First-principles data

compound; symmetry; method; result
TaFe₂Rh; P4/mmm, No. 123; r²SCAN; energy of formation -0.25 eV per atom
MoS (molybdenum monosulfide); P6₃/m, No. 176; r²SCAN+rVV10; volume 20.4 Å³ per atom